According to DFT-HSE06, As1 Mg2 N3 [No. 36] has a 300 K lattice thermal conductivity (LTC) along a from the Peierls–Boltzmann equation using HSE06 of 40.43 W/mK, a HSE06 phonon thermal conductivity in the b direction at 300 K from Boltzmann transport theory of 42.17 W/mK, a lattice thermal conductivity along the c axis at 300 K (BTE, HSE06) of 50.98 W/mK, a κ-weighted median phonon MFP (HSE06, BTE, 300 K) of 145.6 nm, an isotropic average of κ_l at 300 K in the absence of isotopic disorder (HSE06 Boltzmann transport calculation) of 45.80 W/mK and a τ_4ph⁻¹/τ_tot⁻¹ for heat-carrying phonons at T = 300 K (HSE06, Boltzmann equation) of 2.3 %.
At the DFT-HSE06 level, In2 Sn1 Te1 [No. 122] shows a 300 K lattice thermal conductivity (LTC) along a from the Peierls–Boltzmann equation using HSE06 of 4.13 W/mK, a HSE06 phonon thermal conductivity in the b direction at 300 K from Boltzmann transport theory of 4.13 W/mK, a lattice thermal conductivity along the c axis at 300 K (BTE, HSE06) of 3.76 W/mK, a κ-weighted median phonon MFP (HSE06, BTE, 300 K) of 77.6 nm, an isotropic average of κ_l at 300 K in the absence of isotopic disorder (HSE06 Boltzmann transport calculation) of 4.04 W/mK and a τ_4ph⁻¹/τ_tot⁻¹ for heat-carrying phonons at T = 300 K (HSE06, Boltzmann equation) of 18.0 %.
According to DFT-HSE06, Be2Si2As3P [C2] has a 300 K lattice thermal conductivity (LTC) along a from the Peierls–Boltzmann equation using HSE06 of 101.64 W/mK, a HSE06 phonon thermal conductivity in the b direction at 300 K from Boltzmann transport theory of 99.58 W/mK, a lattice thermal conductivity along the c axis at 300 K (BTE, HSE06) of 97.75 W/mK, a κ-weighted median phonon MFP (HSE06, BTE, 300 K) of 681.9 nm, an isotropic average of κ_l at 300 K in the absence of isotopic disorder (HSE06 Boltzmann transport calculation) of 100.61 W/mK and a τ_4ph⁻¹/τ_tot⁻¹ for heat-carrying phonons at T = 300 K (HSE06, Boltzmann equation) of 7.7 %.
According to DFT-HSE06, Ge2 O5 Sr1 [No. 55] has a 300 K lattice thermal conductivity (LTC) along a from the Peierls–Boltzmann equation using HSE06 of 7.56 W/mK, a HSE06 phonon thermal conductivity in the b direction at 300 K from Boltzmann transport theory of 11.64 W/mK, a lattice thermal conductivity along the c axis at 300 K (BTE, HSE06) of 8.55 W/mK, a κ-weighted median phonon MFP (HSE06, BTE, 300 K) of 74.3 nm, an isotropic average of κ_l at 300 K in the absence of isotopic disorder (HSE06 Boltzmann transport calculation) of 9.40 W/mK and a τ_4ph⁻¹/τ_tot⁻¹ for heat-carrying phonons at T = 300 K (HSE06, Boltzmann equation) of 2.8 %.
At the DFT-HSE06 level, Ag1 O8 Tm1 W2 [No. 12] shows a 300 K lattice thermal conductivity (LTC) along a from the Peierls–Boltzmann equation using HSE06 of 1.56 W/mK, a HSE06 phonon thermal conductivity in the b direction at 300 K from Boltzmann transport theory of 1.35 W/mK, a lattice thermal conductivity along the c axis at 300 K (BTE, HSE06) of 1.56 W/mK, a κ-weighted median phonon MFP (HSE06, BTE, 300 K) of 5.3 nm, an isotropic average of κ_l at 300 K in the absence of isotopic disorder (HSE06 Boltzmann transport calculation) of 1.50 W/mK and a τ_4ph⁻¹/τ_tot⁻¹ for heat-carrying phonons at T = 300 K (HSE06, Boltzmann equation) of 12.5 %.
At the DFT-HSE06 level, Cu3 Fe1 Na4 O8 [No. 166] (remark: without scattering by spins, k-mesh untested) shows a 300 K lattice thermal conductivity (LTC) along a from the Peierls–Boltzmann equation using HSE06 of 16.73 W/mK, a HSE06 phonon thermal conductivity in the b direction at 300 K from Boltzmann transport theory of 16.73 W/mK, a lattice thermal conductivity along the c axis at 300 K (BTE, HSE06) of 8.96 W/mK, an isotropic average of κ_l at 300 K in the absence of isotopic disorder (HSE06 Boltzmann transport calculation) of 14.24 W/mK and a phonon thermal conductivity in the direction of highest conductivity at 300 K from HSE06 Boltzmann transport calculations of 16.73 W/mK.
According to DFT-HSE06, Ca2 O3 Sr1 [No. 164] has a 300 K lattice thermal conductivity (LTC) along a from the Peierls–Boltzmann equation using HSE06 of 9.14 W/mK, a HSE06 phonon thermal conductivity in the b direction at 300 K from Boltzmann transport theory of 9.14 W/mK, a lattice thermal conductivity along the c axis at 300 K (BTE, HSE06) of 7.78 W/mK, a κ-weighted median phonon MFP (HSE06, BTE, 300 K) of 29.0 nm, an isotropic average of κ_l at 300 K in the absence of isotopic disorder (HSE06 Boltzmann transport calculation) of 8.76 W/mK and a τ_4ph⁻¹/τ_tot⁻¹ for heat-carrying phonons at T = 300 K (HSE06, Boltzmann equation) of 6.9 %.
At the DFT-HSE06 level, Mg3 Mo1 N4 [No. 31] shows a 300 K lattice thermal conductivity (LTC) along a from the Peierls–Boltzmann equation using HSE06 of 40.07 W/mK, a HSE06 phonon thermal conductivity in the b direction at 300 K from Boltzmann transport theory of 33.09 W/mK, a lattice thermal conductivity along the c axis at 300 K (BTE, HSE06) of 41.68 W/mK, a κ-weighted median phonon MFP (HSE06, BTE, 300 K) of 147.4 nm, an isotropic average of κ_l at 300 K in the absence of isotopic disorder (HSE06 Boltzmann transport calculation) of 41.05 W/mK and a τ_4ph⁻¹/τ_tot⁻¹ for heat-carrying phonons at T = 300 K (HSE06, Boltzmann equation) of 2.4 %.
At the DFT-HSE06 level, alpha-Bi2Ti4O11 shows a 300 K lattice thermal conductivity (LTC) along a from the Peierls–Boltzmann equation using HSE06 of 2.68 W/mK, a HSE06 phonon thermal conductivity in the b direction at 300 K from Boltzmann transport theory of 3.24 W/mK, a lattice thermal conductivity along the c axis at 300 K (BTE, HSE06) of 2.42 W/mK, a κ-weighted median phonon MFP (HSE06, BTE, 300 K) of 7.1 nm, an isotropic average of κ_l at 300 K in the absence of isotopic disorder (HSE06 Boltzmann transport calculation) of 2.79 W/mK and a τ_4ph⁻¹/τ_tot⁻¹ for heat-carrying phonons at T = 300 K (HSE06, Boltzmann equation) of 8.8 %.
According to DFT-HSE06, LuSc(BO3)2 [R-3] has a 300 K lattice thermal conductivity (LTC) along a from the Peierls–Boltzmann equation using HSE06 of 10.23 W/mK, a HSE06 phonon thermal conductivity in the b direction at 300 K from Boltzmann transport theory of 10.23 W/mK, a lattice thermal conductivity along the c axis at 300 K (BTE, HSE06) of 8.30 W/mK, a κ-weighted median phonon MFP (HSE06, BTE, 300 K) of 66.3 nm, an isotropic average of κ_l at 300 K in the absence of isotopic disorder (HSE06 Boltzmann transport calculation) of 9.73 W/mK and a τ_4ph⁻¹/τ_tot⁻¹ for heat-carrying phonons at T = 300 K (HSE06, Boltzmann equation) of 4.7 %.
According to DFT-HSE06, BaGa2SiS6 [P1] has a 300 K lattice thermal conductivity (LTC) along a from the Peierls–Boltzmann equation using HSE06 of 0.76 W/mK, a HSE06 phonon thermal conductivity in the b direction at 300 K from Boltzmann transport theory of 0.84 W/mK, a lattice thermal conductivity along the c axis at 300 K (BTE, HSE06) of 0.79 W/mK, a κ-weighted median phonon MFP (HSE06, BTE, 300 K) of 13.0 nm, an isotropic average of κ_l at 300 K in the absence of isotopic disorder (HSE06 Boltzmann transport calculation) of 0.82 W/mK and a τ_4ph⁻¹/τ_tot⁻¹ for heat-carrying phonons at T = 300 K (HSE06, Boltzmann equation) of 14.0 %.
At the DFT-HSE06 level, O6 Sn2 Th1 [No. 12] shows a 300 K lattice thermal conductivity (LTC) along a from the Peierls–Boltzmann equation using HSE06 of 7.48 W/mK, a HSE06 phonon thermal conductivity in the b direction at 300 K from Boltzmann transport theory of 11.27 W/mK, a lattice thermal conductivity along the c axis at 300 K (BTE, HSE06) of 8.20 W/mK, a κ-weighted median phonon MFP (HSE06, BTE, 300 K) of 76.4 nm, an isotropic average of κ_l at 300 K in the absence of isotopic disorder (HSE06 Boltzmann transport calculation) of 9.19 W/mK and a τ_4ph⁻¹/τ_tot⁻¹ for heat-carrying phonons at T = 300 K (HSE06, Boltzmann equation) of 8.7 %.
According to DFT-HSE06, Cs1 Ho1 Te3 Zn1 [No. 63] has a 300 K lattice thermal conductivity (LTC) along a from the Peierls–Boltzmann equation using HSE06 of 1.27 W/mK, a HSE06 phonon thermal conductivity in the b direction at 300 K from Boltzmann transport theory of 0.28 W/mK, a lattice thermal conductivity along the c axis at 300 K (BTE, HSE06) of 0.70 W/mK, a κ-weighted median phonon MFP (HSE06, BTE, 300 K) of 9.5 nm, an isotropic average of κ_l at 300 K in the absence of isotopic disorder (HSE06 Boltzmann transport calculation) of 0.76 W/mK and a τ_4ph⁻¹/τ_tot⁻¹ for heat-carrying phonons at T = 300 K (HSE06, Boltzmann equation) of 17.1 %.
According to DFT-HSE06, B2 C2 Ca1 [No. 140] has a 300 K lattice thermal conductivity (LTC) along a from the Peierls–Boltzmann equation using HSE06 of 47.13 W/mK, a HSE06 phonon thermal conductivity in the b direction at 300 K from Boltzmann transport theory of 47.13 W/mK, a lattice thermal conductivity along the c axis at 300 K (BTE, HSE06) of 14.17 W/mK, a κ-weighted median phonon MFP (HSE06, BTE, 300 K) of 28.0 nm, an isotropic average of κ_l at 300 K in the absence of isotopic disorder (HSE06 Boltzmann transport calculation) of 40.43 W/mK and a τ_4ph⁻¹/τ_tot⁻¹ for heat-carrying phonons at T = 300 K (HSE06, Boltzmann equation) of 7.6 %.
At the DFT-HSE06 level, Ca4MgZn(AsO4)4·4H2O [No. 2] shows a 300 K lattice thermal conductivity (LTC) along a from the Peierls–Boltzmann equation using HSE06 of 2.73 W/mK, a HSE06 phonon thermal conductivity in the b direction at 300 K from Boltzmann transport theory of 2.52 W/mK, a lattice thermal conductivity along the c axis at 300 K (BTE, HSE06) of 1.99 W/mK, a κ-weighted median phonon MFP (HSE06, BTE, 300 K) of 13.3 nm, an isotropic average of κ_l at 300 K in the absence of isotopic disorder (HSE06 Boltzmann transport calculation) of 2.48 W/mK and a τ_4ph⁻¹/τ_tot⁻¹ for heat-carrying phonons at T = 300 K (HSE06, Boltzmann equation) of 14.0 %.
According to DFT-HSE06, Be1 Se2 Zn1 [No. 122] has a 300 K lattice thermal conductivity (LTC) along a from the Peierls–Boltzmann equation using HSE06 of 17.90 W/mK, a HSE06 phonon thermal conductivity in the b direction at 300 K from Boltzmann transport theory of 17.90 W/mK, a lattice thermal conductivity along the c axis at 300 K (BTE, HSE06) of 18.21 W/mK, a κ-weighted median phonon MFP (HSE06, BTE, 300 K) of 173.5 nm, an isotropic average of κ_l at 300 K in the absence of isotopic disorder (HSE06 Boltzmann transport calculation) of 19.30 W/mK and a τ_4ph⁻¹/τ_tot⁻¹ for heat-carrying phonons at T = 300 K (HSE06, Boltzmann equation) of 7.8 %.